Computed values

Calculations on adsorption structure of TiCl4 on bare, non-hydroxylated α-MoO3(010) (coverage 0.77 × 10¹⁴ cm⁻², molecular state) with r²SCAN+rVV10 yield a shortest nonbonded distance from adsorbate Ti to surface O of 3.08 Å and a largest change in Ti-Cl bond length on adsorption of 0.010 Å.